Computed values

initially bare amorphous HfO2 surface at an adsorbed HF coverage of 2.5 nm⁻², 1.20 nm² cell
functional: r²SCAN+rVV10
remark: a rebuilt layer, which a real surface needn't reach; from a provisional projection; one patch of a glass that a learned potential made
⟨ICOHP⟩ of intact O–Hf back bonds, before modification, surface O sites taking up 1 added H: -6.83 eV
average O-Hf back-bond ICOHP after surface modification (unbroken bonds, surface O with 1 added H): -3.63 eV